First-principles data

When NpS2 [P4/nmm] is calculated with r2SCAN-L, the average DOS within approximately ±0.2 eV of the Fermi level is 1.180 states/eV per atom, the spin polarisation in the vicinity of the Fermi level is 74.79 % and the largest atomic spin magnetic moment is 3.561 μ_B.
When a freestanding sheet of Ta2CSb2 [R-3m] (3 layers) is calculated with rVV10, the average DOS within approximately ±0.2 eV of the Fermi level is 0.436 states/eV per atom.
When the (100) surface of AgF2 [I4/mcm] (8.3 Å film) is calculated with PET-MAD-S 1.6 (machine-learned potential), the specific surface energy is 0.30 J m-2.
When a (010)-oriented AlNiPt2Co2 surface [C2/m] (7.4 Å film) is calculated with MS-B86bl, the net spin moment is 0.77 μB per atom.
When Hf4CrN5 [R-3m] is calculated with PBEsol+DMFT, the long-time d-shell moment in the paramagnet (maximum over sites) is 2.231 μ_B and the maximum short-time (τ = 0) d-shell moment is 2.628 μ_B.
When Bi(Hf) in NbZr5Hf2N8 [P2/m] (1 in 4) is calculated with DFT-r2SCAN, the average DOS within approximately ±0.4 eV of the Fermi level is 0.295 states/eV per atom.
We ran DFT-r2SCAN on Zn2Pd8Se [P4/mmm] and found that its unit cell dimension a is 3.913 Å and its unit cell dimension c is 10.95 Å.
When a freestanding sheet of Sn2HfS3Se3 is calculated with DFT-PBEsol, the E_vac − E_CBM is 5.53 eV.
We ran DFT-HSE06 on Mo substituting for Ti (site 2 of 2) in Zr4Ti3N7 [P-1] (1 in 6) and found that its substitution energy is 2.87 eV.
We ran HISS+SOC on La(W) in Al5W [P6_322] (25% La) and found that its average DOS within approximately ±0.4 eV of the Fermi level is 0.227 states/eV per atom.
We ran DFT-HSE06 on Bi substituting for Al in Pt3Al [I4/mcm] (1 in 8) (remark: doubtful: it includes the strain energy of another functional's geometry) and found that its substitution energy is 2.85 eV.
When W(Ta) (next to 2 Nb, 8 Ta and 4 V) in VNbTa3 [C2/m] (8.33% W) is calculated with DFT-r2SCAN, the unit cell dimension a is 13.35 Å, the b-axis lattice constant is 4.573 Å, the unit cell dimension c is 5.628 Å, the mean distance between the dopant and its 14 nearest neighbours is 2.965 Å and the ΔV_atom/V_atom is -0.686 %.
When a freestanding sheet of Bi2Se2Te [R3m] (2 layers) is calculated with r2SCAN+D3(BJ) (remark: doubtful), the ionization potential is 5.10 eV.
When V substituting for P (site 1 of 5) in BeP2 [C2/c] (1 in 16) is calculated with PBEsol+SOC, the cell spin magnetic moment is 4.001 μ_B, the largest atomic spin magnetic moment is 2.691 μ_B and the maximum on-site orbital magnetic moment (absolute value) is 0.025 μ_B.
We ran DFT (LDA) on Sn2NiAuBa [P4/nmm] (remark: doubtful) and found that its average DOS within approximately ±0.2 eV of the Fermi level is 0.531 states/eV per atom.
We ran DFT-HSE06 on O(N) (site 1 of 3) in W4TaN5 [P-6m2] (1 in 20) (remark: doubtful: the cells may differ in a second way, such as a distortion that only some of them made, so their differences needn't come from the stated change) and found that its average DOS within approximately ±0.4 eV of the Fermi level is 0.305 states/eV per atom.